First-principles data

When the band of the Ru-C stretch of CH bonded to two C and Ru (one mode per cell) at the reacting site before the step O-Ru(C5H5)* + H2O → O-Ru(OH)* + CpH (earlier: RuCp2 binds at O-H and loses Cp as CpH) on hydroxylated α-cristobalite SiO₂(101) (single silanols, 4.9 OH/nm²) (1.6 nm² supercell) is calculated with rev-vdW-DF2, the mean length of the stretching bonds is 2.092 Å.